DFT results

HSE06 on r²SCAN geometries gives an In atom (bonded to 6 O; to 5 O without the defect; 2.84 Å from the defect) at interstitial H (charge -1; as a hydroxyl; nearest metals Ga at 2.4 Å, Ga at 2.5 Å, Ga at 2.7 Å, In at 2.8 Å and Ga at 2.9 Å) in InGaZnO4 (amorphous) (remark: such values missed their lab check, which had only other elements; a learned potential made the glass; it may ionize in a larger cell; metals trap two of the electrons, and in HSE06 such forms are almost never as stable as charge +1) a nuclear quadrupole interaction constant C_Q(¹¹⁵In) of -213 MHz.